| Compound | Space group | Case | Theory | Remark | Result |
|---|---|---|---|---|---|
| pyrite-type GeN2 | - | Br_Ge center, 1/8 substitution | rMS-RPBEl | - | ΔE_sub 8.28 eV |
| inverse Heusler CoFe2Si | F-43m | neutral V_Co center, 32-atom simulation cell | WC | - | D(E) averaged from about 0.4 eV below to about 0.4 eV above E_F 0.615 states/eV per atom; spin polarization around the Fermi energy 12.03 %; M_tot per cell 36.49 Bohr magnetons; maximum atom-resolved spin moment 2.523 Bohr magnetons |
| Bi2RuSc3Y3 | P31m | - | SOGGA11 | - | D(E) averaged from about 0.4 eV below to about 0.4 eV above E_F 0.945 states/eV per atom |
| TiMo3Ga2C2 | P3m1 | (11-20) surface, 7.6 Å film | r²SCAN+D3(BJ)-ATM | doubtful: it includes the strain energy of another functional's geometry | surface energy σ 2.66 J/m² |
| VWZr2C4 | - | (11-20)-cut slab, ca. 8 Å thick | GGA-PBEsol | - | D(E) averaged from about 0.2 eV below to about 0.2 eV above E_F 0.404 states/eV per atom |
| beta-Al2TiO5 | Cmcm | Ni substituting for Al, 12.5% Ni | DD-RSH-CAM | - | M_tot per cell 1 Bohr magnetons |
| chalcopyrite-type zinc germanium diphosphide | - | Si_Zn center, 1/8 substitution | r²SCAN+SOC | doubtful | ΔE_sub 2.19 eV |
| ordered Zr0.5Ti0.5Au3 | C2/m | neutral V_Zr center, 32-atom simulation cell | r²SCAN | - | average displacement of first-nearest-neighbor atoms away from the defect site -0.057 Å; max. displacement of host atoms 0.158 Å |
| Hg3Zn2Se5 | Cm | neutral Hg-on-Se antisite (site 4 of 5), 30-atom cell | HSEsol | - | calculated maximum gap around the Fermi energy 0.303 eV; calculated E_LUMO − E_HOMO 0.294 eV |
| Yb2AgAuIn4 | Amm2 | - | r²SCAN | - | shear modulus (VRH average) 33.51 GPa; Young's modulus E in the Hill approximation 85.89 GPa; ΔH_mix relative to YbAuIn2 (Cmcm) and YbAgIn2 (Cmcm) 3.460 meV/atom; ν_VRH 0.281; speed of sound (longitudinal, polycrystalline) 3.341 km s⁻¹; polycrystalline shear wave velocity 1.843 km s⁻¹ |
| Cd4SSe2Te | I-42m | - | Stillinger-Weber (force field) | - | B_0 52 GPa |
| In2Ba3As3P | Cm | - | GGA-PBEsol | - | calculated bandgap energy 0.00 eV |
| ordered Sn0.25Si0.25Ge0.5 | P3m1 | - | HSE | - | calculated E_LUMO − E_HOMO 0.087 eV |
| Ga2AuAgSe4 | I-4 | Si_Ga center (site 1 of 2), 1/10 substitution | PET-OMat-S (machine-learned potential) | - | ΔE_sub 1.03 eV |
| InTi4N | P2_1/m | Cd_In center, 1/4 substitution | HSE | - | D(E) averaged from about 0.4 eV below to about 0.4 eV above E_F 0.547 states/eV per atom |
| NiCo2Fe(110) surface | P4mm | 3.5 Å thin film | PBEsol+SOC | - | calculated bandgap energy 0.00 eV |